## NpNiBi2AcO9 (P21)
r²SCAN+U results
ρ_calc: 8.64 g cm⁻³
formation energy with respect to competing phases: 71 meV atom⁻¹

## AgP3 (I-42d)
r²SCAN+rVV10 results
ρ_calc: 4.33 g cm⁻³
formation energy with respect to competing phases: 134 meV atom⁻¹
cohesive energy: 3.36 eV atom⁻¹
experiment: AgP3 (phase not stated): density 3.881 g/cm³